First-principles data

At the DD-RSH-CAM level, a Ru interstitial defect (Ru_i) in GeAsSe in Pnna shows a dNN(Ru–Ge) at q = -3 of 2.41 Å.